{"compound": "GaInSe2", "system": "nanosheet", "method": "PET-OMat-S+D3(BJ) (machine-learned potential)", "remark": "without LO-TO splitting", "highest Γ-point phonon frequency [cm^-1]": 263}
{"compound": "O4PbSn3", "system": "nanosheet, uniaxial strain of +1.2% parallel to the shortest primitive vector", "method": "DFT (PBEsol)", "a-axis length [Å]": 4.114, "length of lattice vector b [Å]": 7.089, "mean nearest-neighbour distance [Å]": 2.194, "z_max − z_min of the atomic positions [Å]": 2.407, "shortest center-to-vertex distance in the Sn coordination polyhedron [Å]": 2.148, "distance from Sn to its farthest first-shell neighbor [Å]": 2.284}